DFT results

formula, symmetry, method, remark, result
Mg2Cu2Au3, Cmmm, DFT (r2SCAN), -, plasma frequency 7.49 eV; rms Fermi velocity 10.8 ×10⁵ m/s; resistivity times mean free path 9.96 ×10⁻¹⁶ Ω m²; lowest plasma frequency 6.64 eV; highest plasma frequency 7.95 eV; resistivity times mean free path along best axis 8.51 ×10⁻¹⁶ Ω m²
Au2Be, I4/mmm, DFT (r2SCAN), -, unscreened plasma energy of free electrons 8.67 eV; least unscreened plasma energy over polarisations 8.57 eV; lowest plasmon 13.70 eV; plasmonic quality −ε1/ε2 at 633 nm 3.8; sunlight absorbed by an opaque piece 17 %; daylight through a 10 nm film 46 %
Sr3RhIn3Ge2, P-62m, DFT (r2SCAN), "metallic, and in good metals electrons carry most of the heat", bulk over shear modulus 1.79; longitudinal sound speed 3.93 km/s; transverse sound speed 2.22 km/s; mean sound speed 2.47 km/s; Debye temperature 251 K; minimum lattice thermal conductivity 0.54 W/(m K)
PdAu4, C2/m, DFT (r2SCAN), -, absorption of a small sphere in water (400 to 700 nm) 24 μm²/μm³; absorption of a small sphere in water (700 to 1350 nm) 5.0 μm²/μm³